{"compound": "MoHfN", "space_group": "P4/nmm", "method": "r²SCAN", "r2SCAN work of adhesion to Al(111) [J m-2]": 1.01, "γ_int with Al(111) (r2SCAN) [J m-2]": 1.50, "W_ad/W_coh with Al(111) (r2SCAN)": 0.54}
{"compound": "B2 CdCa", "method": "r²SCAN", "r2SCAN work of adhesion to Al(111) [J m-2]": 1.34}
{"compound": "Sc4C2S", "space_group": "Cmcm", "method": "r²SCAN", "r2SCAN work of adhesion to Al(111) [J m-2]": 2.08, "W_ad/W_coh with Al(111) (r2SCAN)": 1.104}